Simulation summary

When Nb3W2V [P4/mmm] is calculated with GGA-PBEsol, the density of states within about 0.2 eV of the Fermi level is 1.022 states/eV per atom, the shear modulus (Hill average) is 62.01 GPa, the Young's modulus (Hill average) is 170.4 GPa, the elastic constant C11 is 354.8 GPa, the elastic constant C12 is 154.8 GPa and the elastic constant C13 is 168.3 GPa.

When Ca3MoO6 [R3] is calculated with HSE (remark: doubtful), the hole mass (harmonic mean over directions) is 4.678 m_e.

We ran PBE0 on HgIn4Sb4S [R3m] and found that its calculated band gap is 0.7 eV.

When tetragonal Mg2AuAg [P4/mmm] is calculated with DFT-LDA, the volume is 17 Å³/atom.

When HgMg4S5 [I-4m2] is calculated with rev-vdW-DF2, the formation energy is -1.2 eV/atom.

When monoclinic Cd2Hg3SSeTe3 [Cm] is calculated with HSE, the calculated band gap is 0.2 eV.

When tetragonal calcium disulfide (CaS2) [I4/mcm] is calculated with GGA-PBEsol (remark: without LO-TO splitting), the highest zone-center phonon frequency is 482 cm-1.

We ran DFT-LDA on monoclinic Si3GeS4 [Cm] and found that its volume is 21 Å³/atom.

When Pd7Ga [Fm-3m] is calculated with r2SCAN+SOC, the formation energy is -0.2 eV/atom.

When HfRh6Ga [P4/mmm] is calculated with DFT-LDA, the density of states within about 0.2 eV of the Fermi level is 0.854 states/eV per atom.

We ran MACE-MPA-0 (machine-learned potential) on tetragonal Na2CdZrO4 [I-4] and found that its volume is 17 Å³/atom.

We ran vdW-DF-C09 on orthorhombic TiPdCu2 [Pmmn] (on the lattice of TiPdAu2) and found that its density of states within about 0.2 eV of the Fermi level is 0.719 states/eV per atom.